With r²SCAN, we obtain for an O atom (bonded to 2 In and 1 Zn; 1.61 Å from the defect) at interstitial H (charge -1; as a hydroxyl; nearest metals Ga at 2.6 Å, Zn at 2.6 Å, Zn at 2.8 Å, In at 2.9 Å and In at 3.1 Å) in glassy InGaZnO₄ (remark: not checked against measurements; a learned potential made the glass; metals trap two of the electrons, and in HSE06 such forms are almost never as stable as charge +1; without the cell's charged background, about 0.2 eV higher per unit of positive charge; with the core hole its sign may differ) an initial-state ΔBE(O 1s) vs. the O mean in the defect-free film of -0.19 eV and an initial-state O 1s core-level binding energy shift relative to the same atom in the defect-free structure of 0.22 eV.